We ran r2SCAN meta-GGA on Zn2BiNa3O6 (space group C2/m) and found that its bulk modulus is 105 GPa.